Computed values

When TlFeVS3 (P21/m) is calculated with r2SCAN, the mean atomic volume is 21 Å3/atom.

When Br8CdPbSn2 (P2/m) is calculated with r2SCAN+rVV10, the mean atomic volume is 33 Å3/atom.

We ran r2SCAN+U on Co3Na2O6 (C2/m) and found that its mean atomic volume is 10 Å3/atom.

When EuGdSe2 (R-3m) is calculated with r2SCAN+rVV10, the mean atomic volume is 26 Å3/atom.

When AlAu2CdLi4 (P-4m2) is calculated with r2SCAN, the mean atomic volume is 16 Å3/atom.

We ran r2SCAN on Mg2Co (Fddd) and found that its mean atomic volume is 17 Å3/atom.

When Zr3V2Ga6 (Pmmn) is calculated with r2SCAN, the mean atomic volume is 17 Å3/atom.

When C18H7F5 (C2/c) is calculated with r2SCAN+rVV10, the mean atomic volume is 11 Å3/atom.